BaTa2O6 in P-31m by HSE06 => theoretical Eg 5.96 eV; vs measured: BaTa2O6 (orthorhombic): band gap = 4.1 eV
La2Te in I4/mmm, (001) facet by PBEsol => γ_surf 0.77 J/m²
AgGa3As2Se2 in P-4m2 by r2SCAN => net magnetization 0.00 μ_B/atom
kagome Fe3Sn2 by r2SCAN => TDDFT absorption depth at 30.4 nm 18.0 nm, TDDFT absorption depth at 58.4 nm 17.7 nm, reflectivity at 30.4 nm (TDDFT) 0.48 %, reflectivity at 58.4 nm (TDDFT) 3.7 %
HfRe in Pm-3m by r2SCAN => cell volume per atom 17.4 Å^3/atom
Pb4Bi in R-3m by optB86b-vdW => theoretical density 11.12 g cm⁻³, energy above the lowest-energy combination of other phases 26 meV atom⁻¹, Fermi-level density of states 0.54 per eV per atom
Ba2GeP2 in P21/c by r2SCAN+rVV10 => cell volume per atom 29.4 Å^3/atom
Y6RuO12 in R-3 by r2SCAN => formation enthalpy -3.28 eV per atom
Ba2IrSiO6 in Fm-3m by r2SCAN (remark: the magnetic order is undecided) => largest atom-resolved magnetic moment 0.38 Bohr magnetons, μ_0M_s 0.10 T, absolute spin polarisation at the Fermi level 54 %, E(lowest non-FM order) − E(FM) 3 meV per magnetic atom
cubic Y2O3 in Ia-3 by r2SCAN with the gap of HSE06, with independent particles => maximum principal long-wavelength index of refraction 1.89, effective single-oscillator energy 10.5 eV
Ag2CuSbSe4 in I-4 by HSE06 => theoretical Eg 0.30 eV
Nb5Ga3 in I4/mcm, (321) facet by PBEsol => E_vac − EF 4.20 eV
gahnite (ZnAl2O4) by r2SCAN+U => formation enthalpy -2.98 eV per atom; vs measured: formation enthalpy = -3.0665 eV/atom (cubic, 298 K)
V6SiAs in Pm-3 by r2SCAN => formation enthalpy -0.53 eV per atom
Al2Si2O7 in C2/c by r2SCAN, Reuss's bound at 300 K => BR (300 K, r2SCAN) 135.6 GPa
Pr4Mg5Ge6 in Cmc2_1, (001) facet by r2SCAN => γ_surf 1.08 J/m²
Ti4Cd2O in C2/m by r2SCAN => largest atom-resolved magnetic moment 0.59 Bohr magnetons, μ_0M_s 0.00 T, absolute spin polarisation at the Fermi level 0.00 %, E(lowest non-FM order) − E(FM) -6 meV per magnetic atom
MgZnSi2Sb4 in I-4 by HSE06 => net magnetization 0.00 μ_B/atom
Hf6FeGa2 in P-62m by r2SCAN => cell volume per atom 19.2 Å^3/atom
YBiSe2 in R-3m by r2SCAN+rVV10 => B0 50 GPa
Cd2SnGeP4 in I-4 by HSE06 => theoretical smallest direct band-gap energy Eg,dir 1.40 eV
Bi2Te3-type In2Te3 by r2SCAN+rVV10, from the Fermi surface => ⟨ħω_p⟩ 2.40 eV
wurtzite InN in P63mc, (20-21) surface by r2SCAN => γ_surf 1.73 J/m²
beta-Ge3N4 in P6_3/m by r2SCAN+rVV10 => net magnetization 0.00 μ_B/atom